We ran r²SCAN with HSE06's shift on amorphous Zn48Ge30Ga12W10 oxide (remark: a learned potential made the glass) and found that its theoretical Tauc gap is 3.74 eV and its refractive index at 633 nm is 1.894.